First-principles data

| compound | space group | case | theory | remark | result |
|---|---|---|---|---|---|
| trigermanium tetranitride | P31c | neutral point defect V<sub>Ge</sub> (site 2 of 2), 28-atom cell, N-rich | DFT-PBEsol | doubtful: it includes the strain energy of another functional's geometry | energy of formation 9.2 eV |
| Fe<sub>3</sub>Co<sub>2</sub>Al | P4/mmm | neutral point defect V<sub>Fe</sub> (8-fold site), 24-atom cell, from the pure elements | MACE-MPA-0 (machine-learned potential) | - | energy of formation 1.7 eV |
| K<sub>2</sub>PdO<sub>2</sub> | Immm | (010) surface, 5.3 Å film | DFT-PBEsol | - | mean nearest-neighbour distance 2.199 Å; extent of the slab's atomic coordinates along the surface normal 2.976 Å; shortest interatomic contact 2.038 Å |
| TaNbCN | R3m | Zr substituting for Nb, 1 in 7 | DFT-r2SCAN | - | electronic density of states near the Fermi level (within about 0.4 eV) 0.288 states/eV per atom |